DFT results

Task: estimate the r²SCAN result for diffusion of the Se<sub>Si</sub>-V<sub>Si</sub> complex in 3C-SiC (+1 charge state, unpaired electrons: 1).
Answer: migration barrier (in all three dimensions) 6.14 eV and top of the highest hop in which the guest moves 5.54 eV

Task: estimate the r2SCAN with HSE06 band edges result for Zr-site Pb in m-ZrO<sub>2</sub> (remark: further charges may be stable).
Answer: emission width at 300 K (hole capture at charge -2) 0.57 eV

Task: estimate the r2SCAN+rVV10 with HSE06 band edges result for Te-site F in trigonal HgCdTe<sub>2</sub> (P3m1) (site 1a at 0 0 0.37, in the growth that favours it most) (remark: further charges may be stable).
Answer: formation energy with Fermi level in mid gap 1.23 eV

Task: estimate the HSE06 result for Zr on In's site in wurtzite InSb (P63mc).
Answer: transition level above valence band (+1/0) 0.37 eV and transition level below conduction band (+1/0) 0.00 eV

Q: What does r²SCAN give for a (101)-oriented surface of tetragonal MgPd<sub>5</sub>Te (P4/mmm) (outermost layer half a plane of Pd, subsurface Pd and Pd)?
A: The tensile surface stress averaged over directions is 0.6 N/m.

Q: What does r²SCAN give for the (100) facet of CePd2Ga2 (P4/nmm) (top layer CePd2Ga2, then CePd2Ga2)?
A: The tensile surface stress averaged over directions is 0.5 N/m.

Q: What does r²SCAN give for the (0001) surface of Rb2LiGaF6 (R-3m) (ending in half a plane of Li over Rb and, on the other side, ending in half a plane of Li over RbF3)?
A: The mean surface energy is 0.48 J/m², the filled surface states above valence top is 0.47 eV and the mean tensile surface stress averaged over directions is -0.2 N/m.

Task: estimate the r²SCAN result for a (100)-oriented surface of A15 Ta<sub>3</sub>Au (outermost layer half a plane of Ta, subsurface Ta<sub>2</sub>Au).
Answer: work function 4.21 eV

Q: What does r2SCAN with HSE06 band edges give for Ge-site Sb in monoclinic Ag<sub>2</sub>HgGeS<sub>4</sub> (Pc) (in the growth that favours it most) (remark: further charges may be stable)?
A: The formation energy with Fermi level at valence band top (charge +1) is -0.37 eV and the formation energy with Fermi level at valence band top (charge -1) is 2.00 eV.

Task: estimate the r2SCAN+rVV10 result for a (010)-oriented surface of orthorhombic HgGeSe (Pmn2<sub>1</sub>) (outermost layer Hg, subsurface Ge, from the bulk band edges).
Answer: ionization potential 4.68 eV

Task: estimate the r²SCAN result for the (010) surface of monoclinic BaIrO3 (C2/m) (ending in half a plane of O over BaIrO).
Answer: tensile surface stress averaged over directions 0.0 N/m

Q: What does r2SCAN+rVV10 give for a (100)-oriented surface of tetragonal Mg<sub>2</sub>Cd<sub>3</sub>TeS<sub>4</sub> (I-4m2) (outermost layer Mg<sub>2</sub>Cd<sub>3</sub>TeS<sub>4</sub>, subsurface Mg<sub>2</sub>Cd<sub>3</sub>TeS<sub>4</sub>)?
A: The outer atoms move out from slab middle (Mg) is -0.42 Å and the outer atoms move out from slab middle (Te) is 0.53 Å.

Q: What does HSE06 give for Fe<sub>i</sub> migration in β-Si<sub>3</sub>N<sub>4</sub> (+1 charge state, unpaired electrons: 3)?
A: The migration barrier (along [0 0 1]) is 0.55 eV.

Q: What does r2SCAN+rVV10 give for the (10-10) facet of La3CuSnSe7 (P63) (top layer half a plane of Cu, then Se)?
A: The filled surface states above valence top is 0.27 eV and the tensile surface stress averaged over directions is 0.2 N/m.

Task: estimate the r²SCAN result for a neutral B monovacancy in orthorhombic YWB<sub>4</sub> (Pbam) (site 4h at 0.11 0.55 0.5, B-rich).
Answer: formation energy 2.87 eV

Q: What does r²SCAN give for a statistically disordered mixed crystal of Cu<sub>2</sub>ZnSiSe<sub>3.583</sub>S<sub>0.417</sub> (Pmn2<sub>1</sub>)?
A: The formation energy is -0.51 eV/atom.

Q: What does r2SCAN with HSE06 band edges give for Si-site N in cubic Ru<sub>2</sub>HfSi (Fm-3m) (remark: further charges may be stable)?
A: The transition level above valence band (0/-1) is 0.00 eV, the transition level below conduction band (0/-1) is 0.84 eV, the transition level above valence band (-1/-3) is 0.10 eV and the transition level below conduction band (-1/-3) is 0.73 eV.

Task: estimate the r2SCAN+rVV10 result for the (100) surface of Ag2HgSnSe4 (Pmn21) (ending in AgSe over HgSnSe2).
Answer: surface energy 0.44 J/m2

Task: estimate the r2SCAN+rVV10 result for the (101) surface of orthorhombic GeS (Pnma) (ending in half a plane of Ge over Ge and S).
Answer: tensile surface stress averaged over directions 0.8 N/m

Task: estimate the r2SCAN+rVV10 result for the (20-1) surface of TeSe5 (C2) (ending in half a plane of Se over Se and Se, from the bulk band edges).
Answer: ionization potential 5.18 eV

Task: estimate the r²SCAN result for a (10-10)-oriented surface of hexagonal Sc<sub>5</sub>Ge<sub>3</sub>S (P6<sub>3</sub>/mcm) (outermost layer Ge, subsurface Sc).
Answer: outer atoms move out from slab middle (Ge) -0.06 Å

Task: estimate the r2SCAN with HSE06 band edges result for N on O's site in YP5O14 (C2/c) (site 8f at 0.24 0.24 0.64, in the growth that favours it most) (remark: further charges may be stable).
Answer: formation energy with Fermi level at valence band top (charge 0) 2.31 eV and formation energy with Fermi level at valence band top (charge -1) 4.49 eV

Q: What does r2SCAN with HSE06 band edges give for an Ag monovacancy in tetragonal AgAuF<sub>4</sub> (I4/mcm) (in the growth that favours it most) (remark: further charges may be stable)?
A: The formation energy with Fermi level at valence band top (charge 0) is 0.37 eV and the formation energy with Fermi level at valence band top (charge -1) is 1.05 eV.

Q: What does r²SCAN give for the (100) surface of alpha-AgF2 (Pbca) (ending in half a plane of Ag over F, from the bulk band edges)?
A: The ionization potential is 7.30 eV.